Simulation summary

Compound; Space group; Case; Functional; Remark; Surface energy [J/m2]
(100)-oriented tetragonal Ba₂Mn₃As₂O₂ surface; I4/mmm; 3.9 Å thin film; GGA-PBEsol; not the ground state; 1.04
(110)-oriented orthorhombic Nb₂Ni₂GeSi surface; Pmc2₁; 9.8 Å thin film; r²SCAN; -; 2.67
(110)-oriented tetragonal RhPd₄Ni₄ surface; I4/mmm; 11.2 Å thin film; GGA-PBEsol; -; 1.94
(010)-oriented monoclinic Sr₈RhAu₂ surface; C2/m; 9.6 Å thin film; rev-vdW-DF2; doubtful: it includes the strain energy of another functional's geometry; 0.43
(101̄0)-oriented hexagonal Sc₂Zn₃Al surface; P6₃/mmc; 4.5 Å thin film; MACE-MPA-0 (machine-learned potential); -; 1.33
(112̄0)-oriented hexagonal Hf₃Ti₂In₃ surface; P6₃/mcm; 8.2 Å thin film; HSE12s; doubtful: it includes the strain energy of another functional's geometry; 1.89
Fe2Pt2Ni3; C2/m; (100) surface, 4.1 Å film; GGA-PBEsol; -; 2.56
(110)-oriented cubic TiWMoAl surface; F4̄3m; 8.8 Å thin film; r²SCAN; -; 2.28
orthorhombic strontium peroxide (SrO₂); Cmcm; (100) surface plane, 7.7 Å thin film; HSE; -; 0.39
LaPtSbO6; P312; (11-20) surface, 10.5 Å film; MACE-MPA-0+D3(BJ) (machine-learned potential); -; 1.62
Ca3PdIn3Ge2; P-62m; (10-10) surface, 6.3 Å film; optB88-vdW; doubtful: it includes the strain energy of another functional's geometry; 0.97
LaHS2; P21/m; (110) surface, 10.1 Å film; GGA-PBEsol; -; 0.78